Crystal; Space group; Theory; Result; measured
cubic Co4SnSi7; P-43m, cubic; DFT-r2SCAN; "mass density 5.710 g/cm^3; mean nearest-neighbour (NN) spacing 2.320 angstrom; lattice parameter a 5.431 angstrom; average bond length from Si to its 4 closest atoms 2.339 angstrom; average bond length from Sn to its 4 closest atoms 2.451 angstrom"; -
hexagonal NiGa2Al6; P-62m, hexagonal; DFT-r2SCAN; "mass density 4.210 g/cm^3; mean nearest-neighbour (NN) spacing 2.487 angstrom; lattice parameter a 6.697 angstrom; unit cell dimension c 3.655 angstrom; average nearest-neighbor distance at the 9-coordinate Ni site 2.459 angstrom"; -
tetragonal AgGa2SbSe2; I-4m2, tetragonal; DFT-r2SCAN; "mass density 5.518 g/cm^3; mean nearest-neighbour (NN) spacing 2.539 angstrom; lattice parameter a 4.154 angstrom; unit cell dimension c 18.38 angstrom; average nearest-neighbor distance at the 4-coordinate Sb site 2.606 angstrom"; -
tetragonal BaScO2F; P4/mmm, tetragonal; DFT-r2SCAN; "mass density 5.370 g/cm^3; mean nearest-neighbour (NN) spacing 2.253 angstrom; lattice parameter a 4.164 angstrom; unit cell dimension c 4.160 angstrom; average nearest-neighbor distance at the 2-coordinate O site 2.082 angstrom"; -
MgHg5Se4Te2; P3m1; DFT-r2SCAN; "mass density 7.126 g/cm^3; mean nearest-neighbour (NN) spacing 2.696 angstrom; lattice parameter a 4.442 angstrom; unit cell dimension c 21.80 angstrom; average nearest-neighbor distance at the 4-coordinate Hg site 2.733 angstrom"; -
orthorhombic NiAl2; Cmmm, orthorhombic; DFT-r2SCAN; "mass density 4.788 g/cm^3; mean nearest-neighbour (NN) spacing 2.570 angstrom; lattice parameter a 3.858 angstrom; lattice parameter b 11.45 angstrom; unit cell dimension c 3.539 angstrom; average nearest-neighbor distance at the 12-coordinate Ni site 2.645 angstrom"; -
orthorhombic ZrSi3CGe3; Pmm2, orthorhombic; DFT-r2SCAN; "mass density 4.290 g/cm^3; mean nearest-neighbour (NN) spacing 2.186 angstrom; lattice parameter a 3.885 angstrom; lattice parameter b 7.178 angstrom; unit cell dimension c 5.626 angstrom; average nearest-neighbor distance at the 4-coordinate Zr site 2.450 angstrom"; -
rhombohedral TlMnF6; R-3, rhombohedral; DFT-r2SCAN; "mass density 5.340 g/cm^3; mean nearest-neighbour (NN) spacing 1.938 angstrom; unit cell dimension c 14.28 angstrom; average nearest-neighbor distance at the 6-coordinate Mn site 1.903 angstrom"; -
TiZr4; R-3m; DFT-r2SCAN; "mass density 6.288 g/cm^3; mean nearest-neighbour (NN) spacing 3.015 angstrom; lattice parameter a 4.966 angstrom; unit cell dimension c 15.31 angstrom; average nearest-neighbor distance at the 8-coordinate Zr site 3.057 angstrom"; -
Cu2S; C2/m; rVV10; "mass density 5.710 g/cm^3; mean nearest-neighbour (NN) spacing 2.316 angstrom"; Cu2S (chalcocite, P21/c): density = 5.6 g/cm³ (293 K)
monoclinic Na3Ti2CoO6; C2/m, monoclinic; DFT-r2SCAN; "mass density 4.234 g/cm^3; mean nearest-neighbour (NN) spacing 2.078 angstrom; lattice parameter a 5.198 angstrom; lattice parameter b 8.983 angstrom; unit cell dimension c 5.645 angstrom; lattice angle β of the conventional cell 108.0 °"; -
rhombohedral HgPb3S3Se; R3m, rhombohedral; DFT-r2SCAN; "mass density 8.037 g/cm^3; mean nearest-neighbour (NN) spacing 2.926 angstrom; lattice parameter a 4.193 angstrom; unit cell dimension c 40.60 angstrom; average nearest-neighbor distance at the 6-coordinate Hg site 2.828 angstrom"; -